Computed values

When an O atom (bonded to C; one of 2 alike) of intact adsorbed dicobalt hexacarbonyl tert-butylacetylene on clean C54-TiSi2(001) (coverage 0.64 per nm²) is calculated with PBEsol ΔSCF on r²SCAN+rVV10 geometries (remark: not checked against measurements; the thin slab distorts; the surface is metastable, as it has a lower form; partly dissociated, with a bond stretched by over 18%; a charge-transfer final state, so the main line may lie higher), the ΔE_B(O 1s) + Φ(adsorbate-free surface), relative to gaseous Co2(CO)6(HC≡CtBu), O bonded to C is -2.89 eV.

When a single adatom of Hf at a step of type A (square microfacet) on Pd(111) is calculated with RPBE (remark: the same calculation in r2SCAN+rVV10 missed its lab check on barriers; the adatom is metastable, as it's lower once it enters or rearranges the surface; the slab's magnetism may be an artefact), the upper-terrace diffusion barrier (hopping) is 0.070 eV, the E_d for hopping along the lower side of the step edge is 0.604 eV, the step-edge crossing barrier for a downward hop, referenced to the adatom at the upper edge is 1.299 eV, the Schwoebel barrier for hopping over the step edge (descent saddle less terrace saddle) is 1.228 eV, the descent saddle-point energy for the exchange mechanism, relative to the upper-edge adsorption site is 0.185 eV and the Ehrlich-Schwoebel (ES) barrier, exchange mechanism, as descent saddle minus terrace saddle is 0.114 eV.

When an ordered monolayer of the carboxylic acid C7H6O2 (R-COOH → RCOO* + ½ H2, R = phenyl) on unpassivated θ-TaN(0001), Ta-terminated is calculated with r²SCAN+rVV10 on rev-vdW-DF2 geometries (remark: not checked against measurements; the uncoated surface has a lower, rebuilt form; a small difference, which magnifies errors; at one density or more, a carboxylate has bent over, and binds through its carbon too; at one density or more, a packing with broken molecules is lower, so the layer may not last; at one density or more, a ring has leant over, and binds through its carbons), the ΔE_rxn per additional molecule for a coverage change from 3.84 to 4.48 nm⁻² (exothermic if negative) is -2.8 eV.

We ran r2SCAN meta-GGA on a bismuth substitutional in Mo (space group Im-3m) and found that its Bi Bader charge is -0.38 e, its local magnetic moment on Bi is 0 μB, its V_rel is 6.8 Å3 and its closest Bi-Mo contact is 2.82 Å.